Calculated properties

HfB12 (hafnium dodecaboride) in Fm-3m, (001) face, d_slab = 11.0 Å | DFT-r2SCAN | density of states within about 0.2 eV of the Fermi level 0.145 states/eV per atom
Ta6PtSn in Pm-3, neutral Sn-on-Pt antisite, 32-atom cell | DFT-PBEsol | density of states within about 0.4 eV of the Fermi level 1.017 states/eV per atom
NiV2O6 (nickel(II) metavanadate) in C2/c, (001) face, d_slab = 5.3 Å | r2SCAN+rVV10 | ionization potential 8.25 eV
Ag2Cu3NiSn2 in Pm, neutral Ag-on-Cu antisite (site 3 of 3), 32-atom cell, from the pure elements | DFT-r2SCAN | formation energy 0.06 eV
MgRhPdZn in F-43m, cadmium substitutional on magnesium, 1/8 substitution | BEEF-vdW | substitution energy 1.01 eV
BaZrP2 in R-3m, neutral barium vacancy defect, 28-atom supercell | DFT-r2SCAN | density of states within about 0.4 eV of the Fermi level 0.335 states/eV per atom
Cr23C6 in Fm-3m, lutetium substitutional on chromium (3-fold site), 1/23 substitution | MS0 (remark: doubtful: it includes the strain energy of another functional's geometry) | substitution energy 1.90 eV
PdAu2 in R-3m, (11-20) face, d_slab = 8.5 Å | BEEF-vdW (remark: doubtful: it includes the strain energy of another functional's geometry) | surface energy 1.14 J/m²
RhPdZnGa in P4mm, (110) face, d_slab = 8.6 Å | HSE12 (remark: doubtful: it includes the strain energy of another functional's geometry) | surface energy 1.43 J/m²
Hg2Mg4SSe5 in Cm | PET-OMAD-S (machine-learned potential) | volume 26.4 Å³ per atom
Ni2AuSn2Sb2 in R-3m, (10-11) face, d_slab = 7.3 Å | DFT-PBEsol | work function 4.33 eV
Ir4Ni4Pd in I4/mmm | HSEsol | net magnetic moment 0.69 μB per atom
Zr2TiRuN4 in P21/m, (100) face, d_slab = 10.2 Å | DFT-r2SCAN | mean distance to the nearest neighbour 2.070 Å | distance between the film's outermost nuclei 9.948 Å | shortest distance between two atoms 1.914 Å
TiVZn4 in P4/mmm, (110) surface, 7.7 Å film | DFT-r2SCAN (remark: doubtful) | surface energy 1.44 J/m²
Pt2Cu5 in C2/c, (001) face, d_slab = 17.0 Å | DFT-r2SCAN | work function 4.70 eV
BiScTe3 in R3m | r2SCAN+D3(BJ) | lattice constant a 4.239 Å | lattice constant c 30.35 Å | density 6.717 g/cm³ | mean distance to the nearest neighbour 2.976 Å | mean spacing of the layers 10.12 Å
Fe6Co in R-3m, neutral iron vacancy defect (next to 3 Co and 5 Fe), 28-atom supercell | PBEsol+DMFT | largest lasting moment of a d shell in the paramagnet 1.926 μB | largest instantaneous moment of a d shell 2.420 μB
Ra2GeO4 in I4/mmm, (100) face, d_slab = 10.1 Å | PET-MAD-S 1.6 (machine-learned potential) | surface energy 1.09 J/m²
Zr3Ta3Al2C4 in P3m1, neutral antisite aluminum on the zirconium sublattice (site 3 of 3), relative to the pure elements, supercell of 36 atoms | MACE-MPA-0 (machine-learned potential) | formation energy 3.75 eV
Co4P4TeSe3 in Pc | DFT-HSE06 | bulk modulus 131 GPa
Ca2RuPt3Si4 in P-4m2, neutral antisite platinum on the silicon sublattice (site 2 of 3), relative to the pure elements, supercell of 30 atoms | DFT-HSE06 (remark: doubtful: it includes the strain energy of another functional's geometry) | formation energy 0.73 eV
Zr2Ni12Si7 in P-3, antimony substitutional on silicon (6-fold site), 1/14 substitution | r2SCAN+SOC (remark: doubtful: it includes the strain energy of another functional's geometry) | substitution energy 1.12 eV
Au5Zn4Ge in P4/mmm, (101) face, d_slab = 6.3 Å | vdW-DF | work function 4.47 eV
MnGaSn in I4/mmm, (001) face, d_slab = 18.3 Å | DFT-HSE06 (remark: doubtful: it includes the strain energy of another functional's geometry) | surface energy 0.42 J/m²